DFT-PBEsol run on Hf₄Si₃Ge (P2/m) finished: ⟨dNN⟩ (Hf site, 12-fold coordination) = 2.930 angstrom
DFT-PBEsol run on HfNbAl6 (C2/m) finished: ⟨dNN⟩ (Hf site, 12-fold coordination) = 2.869 angstrom
DFT-r2SCAN run on Hf2SiGe (C2/m) finished: ⟨dNN⟩ (Hf site, 12-fold coordination) = 2.984 angstrom